First-principles data

Ba2PtCu (R3m) (-0.75% biaxial strain in the (0001) plane) was studied in HSE06 hybrid DFT, where its V/N equals 37.4 Å³ per atom.
Within HSE06 hybrid DFT, AuAgRb₂Cl₅F (No. 42) is found to have a V/N of 28.6 Å³ per atom.